First-principles data

formula, symmetry, method, absorption of a small sphere in water (400 to 700 nm) [μm²/μm³], absorption of a small sphere in water (700 to 1350 nm) [μm²/μm³]
La₃Ni₂Sn₄, C2/m, r2SCAN, 16, 6.7
CaPtAl₅, P4/mmm, r2SCAN, 16, 5.1
Mn4Co3Pt, Pmmm, r2SCAN, 10, 7.9
Sc2MnNi9, P4/mmm, r2SCAN, 11, 4.2
MgPd₄Sn₂, R3̄m, r2SCAN, 38, 2.3
YCu₈Zn₃, P3m1, r2SCAN, 18, 3.1
CaTiIr₂Ga, I4̄m2, r2SCAN, 13, 5.9
ErNiAl, P-62m, r2SCAN, 15, 7.0
rock-salt VN, Fm-3m, r2SCAN, 21, 6.0
MgAuGe, F4̄3m, r2SCAN, 23, 6.1
CsCl-type ZrPd, -, r2SCAN, 30, 4.6
Ta₂Nb₁₀InSn₃, Pmmm, r2SCAN, 11, 4.6